Ti2S3Se, 2D sheet by r2SCAN -> mean NN distance 2.440 angstrom, distance between the outermost atomic planes 2.966 angstrom, a-axis length 3.456 angstrom, unit-cell parameter b 5.991 angstrom, mean distance d_avg of the 6 nearest atoms from the Ti site 2.458 angstrom
Sb2Te3, 2D sheet, in-plane εxx = εyy = +1.5% by PBE -> mean NN distance 3.062 angstrom, distance between the outermost atomic planes 7.295 angstrom, shortest Sb nearest-neighbour distance 3.028 angstrom, largest Sb–ligand distance in the first coordination shell 3.199 angstrom
GeSiO4 (P-6m2), on the lattice of HfSiO4 by PBEsol -> mean NN distance 1.750 angstrom, mean distance d_avg of the 4 nearest atoms from the Ge site 1.852 angstrom
CdP2 (I4_122, No. 98), sheared by +1.5% between the [110] and [001] axes by r2SCAN -> mean NN distance 2.341 angstrom, shortest Cd nearest-neighbour distance 2.616 angstrom, largest Cd–ligand distance in the first coordination shell 2.651 angstrom
Pt2HgS3 (P-3m1), on the lattice of Pt2HgSe3 by r2SCAN -> mean NN distance 2.476 angstrom, mean distance d_avg of the 3 nearest atoms from the S site 2.414 angstrom
Ti3CuAl2 (P2/m, No. 10), ε_biax = +2% in the (001) plane, all other strains zero by PBE -> mean NN distance 2.731 angstrom, shortest Ti nearest-neighbour distance 2.742 angstrom, largest Ti–ligand distance in the first coordination shell 2.918 angstrom
LaPb3 (Pm-3m, No. 221), constrained to the LaSn3 lattice by PBE -> mean NN distance 3.408 angstrom, mean distance d_avg of the 12 nearest atoms from the Pb site 3.408 angstrom
ZnSn5O6, 2D sheet by PBEsol -> mean NN distance 2.118 angstrom, distance between the outermost atomic planes 2.488 angstrom, a-axis length 4.006 angstrom, unit-cell parameter b 10.80 angstrom, mean distance d_avg of the 4 nearest atoms from the Zn site 1.994 angstrom
Ag2CuAl (Pmm2), on the lattice of Ag2CuSn by r2SCAN -> mean NN distance 2.720 angstrom, mean distance d_avg of the 12 nearest atoms from the Al site 2.913 angstrom
IrMoO5 (Amm2, No. 38), ε_biax = -2.4% in the (001) plane, all other strains zero by r2SCAN -> mean NN distance 1.852 angstrom, shortest Ir nearest-neighbour distance 1.836 angstrom, largest Ir–ligand distance in the first coordination shell 2.053 angstrom
Sr2ZrRuO6 (I4/m, No. 87), +1.5% [100] uniaxial strain, lateral dimensions fixed by PBE -> mean NN distance 2.144 angstrom, shortest Zr nearest-neighbour distance 2.082 angstrom, largest Zr–ligand distance in the first coordination shell 2.099 angstrom
SnSi5C4Ge2 (P3m1, No. 156), ε_biax = +3% in the (10-10) plane, all other strains zero by PBE -> mean NN distance 2.023 angstrom, shortest Ge nearest-neighbour distance 2.309 angstrom, largest Ge–ligand distance in the first coordination shell 2.486 angstrom